DFT results

## Pt$_2$Al$_3$ (P$\bar{3}$m1)
PBEsol + non-self-consistent spin-orbit coupling on rescaled r²SCAN geometries results
bulk density of states at the Fermi level: 0.178 states/(eV atom)